- added Li atom in a-Ta50Si20N30, relaxed from the largest voids, mean over sites: RPBE on r2SCAN geometries (remark: the same calculation in r2SCAN missed its lab check; a learned potential made the glass; single hops understate the barrier to diffusion) barrier of the easiest single hop 1.06 eV, solution energy at the easiest hop's saddle (against bulk Li) 1.09 eV